First-principles data

According to DFT-HSE06, a vanadium dopant on a Si site in sinoite (Si2N2O) (charge 0, spin 1/2, about C1 symmetry, nucleus: Si with 1 O at 1.62 Å and 3 N at 1.71 to 1.73 Å, 2.97 Å from the atom with the most spin) (remark: the isotropic part lacks core polarization) has a smallest-magnitude principal value of the ²⁹Si hyperfine tensor of -13.8 MHz, an intermediate-magnitude principal value of the ²⁹Si hyperfine tensor of -14.4 MHz and a largest-magnitude principal value of the ²⁹Si hyperfine tensor of -17.8 MHz. According to DFT-r2SCAN, a Ga atom (neighbours O at 1.78, 1.87, 1.94 and 1.95 Å; nearest metal Ga at 2.84 Å; 3.63 Å from the defect) at an O vacancy (charge +2; the missing O was bonded to 3 Ga; nearest metals Ga at 2.3 Å, Ga at 2.4 Å, Ga at 2.7 Å, Zn at 2.9 Å and Ga at 3.1 Å) in amorphous Ga-Zn oxide (Ga:Zn = 2:1) (remark: not checked against measurements; a learned potential made the glass; includes a lasting rearrangement of the glass; without the cell's charged background, about 0.2 eV higher per unit of positive charge; with the core hole its sign may differ) has an initial-state gallium 1s core-electron binding energy minus its mean value in the film without defects of 1.10 eV and a Ga 1s BE shift (initial state only, same atom, defective minus pristine) of 0.95 eV. According to PBEsol + Landauer transport, the Mo-doped Σ5 (001) twist grain boundary of fcc Rh (sitting substitutionally on Rh positions, solute excess counted as 2.77 solute atoms per nm²) (remark: the same calculation in r2SCAN missed its lab check on pure metals' clean boundaries; the solute changed the boundary's structure; may not be converged) has an impurity-induced excess boundary resistance (resistance × area) of 0.084 fΩ m², a specific resistance of 0.505 fΩ m², an average electron reflection coefficient of 54.4 % and a Landauer conductance per unit area of 1.077 ×10¹⁵ S/m². According to PBEsol on rescaled r2SCAN geometries, an unsupported (110) film with a thickness of 1.14 nm, made of Cu (Fm-3m, no. 225) (9 layers of atoms, upper face decorated with ordered nitrogen adatoms at an areal density of 5.5 nm⁻²) (remark: this method missed its lab check on elements' work functions) has an average work function of the top and bottom surfaces of 4.73 eV. According to DFT (LDA), ZrSSe(S-Zr-Se)/ZrSe2 in AbC BcA stacking, ZrSSe on top and its atoms listed from the bottom (stacking order: bottom → top, anions: uppercase, in-plane lattices: strained to match) (remark: not checked against measurements; rough, as the gap is nearly or fully closed) has a ΔE_stack vs. AbC AbC of 44.74 meV per unit cell, an interlayer gap Δz between the interfacial atomic planes of 2.993 Å, a potential step ΔV (upper minus lower vacuum) of -147.0 mV, an ω_shear (rigid layers) of 7.3 cm^-1 and a layer-breathing phonon frequency with the layers treated as rigid of 32.9 cm^-1. At the rev-vdW-DF2 level, the reaction Ru(Me-amd)2(CO)2* → Ru(CH3NC(CH3)NCH2)(Me-amd)(CO)2* + H* on Ru(0001) precovered with 23.9 B per nm² (1.59 nm² cell, Me-amd: N,N'-dimethylacetamidinate) (remark: this method missed its lab check on clean surfaces' barriers; the saddle has no imaginary mode on a rigid slab; the surface itself rearranges; the search may have missed a lower arrangement of the layer) shows a transition-state level on the energy profile, with the gas-phase reactant as zero of -2.11 eV. At the DD-PBE0 on HSE06 geometries level, a F dopant on an O site next to the H interstitial in zircon-type HfSiO4 (charge +1, spin 1/2, about C1 symmetry, nucleus: Hf with 8 O at 2.11 to 2.27 Å, 4.11 Å from the atom with the most spin) (remark: this charge is never the stable one; the isotropic part lacks core polarization) shows a Hf-177 isotropic HFCC of 7.58 MHz and a ¹⁷⁷Hf anisotropic hyperfine parameter b (A∥ = a + 2b) of 0.84 MHz. According to HSE06-D3(BJ)//r2SCAN+rVV10 with a ωB97M-V cluster correction, the reaction O-TaCl4* + AlEt3 → O-TaEtCl3* + AlEt2Cl (ligand swap with a co-reactant; following O-H* + TaCl5 → O-TaCl4* + HCl; the grafted Ta is bonded to one O and one OH of the surface) on hydroxylated α-cristobalite SiO2(101) with 4.9 single silanols per nm² (in-plane supercell area 1.63 nm²) (remark: not checked against measurements; a lower path may exist) has an apparent activation energy (TS relative to the separated reactants) of -0.99 eV, an E_b,rev referenced to the adsorbed products of 0.89 eV and an overall activation energy, largest rise from any state to a later one, with desorption included of 1.48 eV. According to r2SCAN+rVV10, the etch step (*Ge)2(*GeH)Ge(OH) + H2O(g) → (*Ge)2Ge(OH)2 + *GeH2 (H2O breaking the Ge-Ge dimer bond) on Ge(100)-2×1 with the dangling bond of every dimer atom saturated by one H (A_cell = 1.28 nm²) (remark: not checked against measurements) has an adsorption energy E_ads before reaction (negative = exothermic) of -0.50 eV and a relative energy of the product (separated reactants = 0) of -0.26 eV. At the DFT-HSE06 level, a Hf atom (bonded to 6 O at 2.03 to 2.22 Å; 2.1 Å from the defect's centre; 6.4 Å into the orthorhombic Hf0.5Zr0.5O2 from the interface) at an O vacancy (charge 0; 5.9 Å into the orthorhombic Hf0.5Zr0.5O2 from the interface) in a stack of o-Hf0.5Zr0.5O2(100) on a-SiO2 (remark: one small model of the interface; the alloy is an ordered stand-in) shows a hafnium partial atomic charge (IAO scheme, ground state) of 1.32 e. According to rev-vdW-DF2, an ordered monolayer of the thiol C6H5F9S (R-SH → RS* + H*, R = 1H,1H,2H,2H-perfluorohexyl, H* on a surface anion) on bare monoclinic HfO2(001) (2.53 molecules per nm², 2 per cell) (remark: this kind of calculation missed its lab check) has a SAM thickness (uncoated surface's top atom to molecules' top atom, H atoms excluded) of 6.8 Å. At the r2SCAN+rVV10 level, the reaction O-H* + Al(OMe)3 → O-Al(OMe)2* + MeOH (first ligand exchange) on hydroxylated α-Al2O3(0001), with 15.3 bridging OH per nm² (1.37 nm² cell) (remark: this method missed its lab check on barriers; the path ends above the lowest product, and the step's own rise may be far lower) shows an overall activation energy (maximum energy increase from any state to any later state, including desorption) of 1.24 eV. According to rev-vdW-DF2, the reaction SiH4* → SiH3* + H* on Si-terminated tetragonal MoSi2(112) precovered with 2.4 (CH3)3CN per nm² (1.65 nm² cell) (remark: not checked against measurements) has a Δ_rE for separately adsorbed species of -0.80 eV. At the r2SCAN+rVV10 level, the reaction Si-O + HF → Si-F + H-O of one molecule with one Si-O bond in vitreous CaMgSi2O6 (at one 1.62 Å bond picked for a low transition state, with the attacked Si bonded to 4 O, and the leaving O to 1 Si and 2 Mg at angles of 110° and 120° to the bond, with the molecule beside it, before it reacts) (remark: a learned potential made the glass; other bonds change too) shows a net charge on the attacked Si by Bader partitioning of 3.23 e, a Bader effective charge of the departing O atom of -1.62 e, a net atomic charge of the molecule's F from Bader analysis of -0.82 e and a transferred-H Bader charge of 0.76 e. According to DFT-PBEsol, Ni48Al12N40 in amorphous form (melt-quench amorphous model, starting magnetic order ferromagnetic) (remark: some light atoms bonded to each other; partly a metal with trapped N2 molecules; its elements have begun to separate, so it may depend on the cell's size; not fully relaxed; a learned potential made the glass) has an approximate relative weight of Ni states in the projected DOS at E_F of 86 %, an approximate relative weight of Al states in the projected DOS at E_F of 1 % and an approximate relative weight of N states in the projected DOS at E_F of 13 %. According to PBEsol on HSE06 geometries, Ca on Zr's site next to Ta on Zr's site in monoclinic ZrO2 (P21/c) (charge 0, spin 1/2, about C1 symmetry, nucleus: Zr with 7 O at 2.04 to 2.27 Å, 2.13 Å from the atom with the most spin) (remark: this charge is never the stable one; the isotropic part lacks core polarization) has a ⁹¹Zr anisotropic hyperfine coupling constant b (A∥ = a + 2b) of 0.31 MHz. At the LAK on r2SCAN geometries level, a Zn atom (bonded to 3 O and 1 H; to 4 O without the defect; 1.71 Å from the defect) at an O vacancy holding one H (charge +1; as H on metal; the missing O was bonded to 4 Zn; nearest metals Zn at 1.7 Å, Zn at 1.9 Å, Zn at 2.1 Å, Zn at 2.4 Å and Zn at 3.4 Å) in amorphous gallium zinc oxide with an atomic Ga:Zn ratio of 1:2 (remark: such values missed their lab check; a learned potential made the glass) shows a QCC C_Q for Zn-67 of 18.8 MHz. According to DFT-r2SCAN, an O dopant on an As site in AlAs (net spin moment: 1 μB for charge 0, 0 μB for charge -1) (remark: one vibration describes it poorly; such values missed their lab check) has a Huang–Rhys factor for lattice relaxation after the charge-state change -1 → 0, evaluated in charge state 0 of 56, an effective phonon frequency ħΩ for charge state 0 in the 0/-1 configuration coordinate diagram of 15 meV, a Huang–Rhys factor for lattice relaxation after the charge-state change 0 → -1, evaluated in charge state -1 of 28, an effective phonon frequency ħΩ for charge state -1 in the 0/-1 configuration coordinate diagram of 22 meV and an emission bandwidth at 0 K for hole capture by a center of charge -1 of 0.22 eV. According to DFT-r2SCAN, Na_i migration in sphalerite (ZnS) (path: the lowest for long-range travel, charge +1) (remark: not checked against measurements) has a ΔP_min, lowest principal value of the transition-state elastic dipole tensor less the orientational average of the ground-state one (P > 0 for expansion) of -1.8 eV, a middle eigenvalue of ΔP = P_saddle − ⟨P_ground state⟩, with ⟨ ⟩ the average over orientations (positive for lattice expansion) of 4.3 eV and a largest principal value of the saddle-point elastic dipole tensor relative to the orientationally averaged ground-state dipole tensor (positive for lattice expansion) of 9.4 eV. According to DFT-HSE06, the Al interstitial in InP (in the lowest-lying minimum on its diffusion path) (remark: a rival form or path lies close; the same calculation in r2SCAN missed its lab check) has a relaxation volume ΔV_rel of the +1 charge state, Fermi energy at the valence band edge of 22.5 Å³ and a relaxation volume in charge state +1 with the Fermi level at the conduction band minimum of 36.7 Å³. According to HSE06 ΔSCF on r2SCAN geometries, an O atom (neighbours Ga at 1.87 Å (which has 4 O), Ga at 1.93 Å (4 O), Zn at 1.97 Å (3 O), Ga at 2.19 Å (5 O); 3.08 Å from the defect) at interstitial H (charge -1; as H on metal; nearest metals Zn at 1.6 Å, Zn at 2.2 Å, Zn at 2.4 Å, Zn at 2.8 Å and Ga at 2.8 Å) in amorphous gallium zinc oxide with an atomic Ga:Zn ratio of 1:1 (remark: not checked against measurements; a learned potential made the glass; usually not the lowest form at this charge; includes a lasting rearrangement of the glass; without the cell's charged background, about 0.2 eV higher per unit of positive charge) has an O 1s core-level binding energy shift relative to the O average in the defect-free film of 0.62 eV. According to HSE06 on r2SCAN geometries, an O atom (bonded to 3 In at 2.04 to 2.13 Å) in amorphous multicomponent oxide with In, Ga and Zn cations in a mole ratio of 4:1:1 (non-defective cell, melt-quench realization 7) (remark: such values missed their lab check; a learned potential made the glass) has a nuclear quadrupole coupling constant C_Q of ¹⁷O of 5.28 MHz. According to r2SCAN on r2SCAN+rVV10 geometries, the 180° polarization domain wall on (10-10) in wurtzite-structure Ga0.833La0.167N (zigzag inversion domain boundary (IDB*), single random configuration of 216 sites) (remark: not checked against measurements) has an E_DW of 209 mJ/m² and an average domain wall migration barrier per unit area for a one-step advance of a flat wall of 481 mJ/m². According to HSE06 on r2SCAN geometries, an O atom (bonded to 2 In and 2 Zn at 2.00 to 2.18 Å) in amorphous In-Zn oxide (In:Zn = 1:2) (defect-free, quenched sample 6) (remark: such values missed their lab check; a learned potential made the glass) has a nuclear quadrupole coupling constant C_Q of ¹⁷O of -3.49 MHz.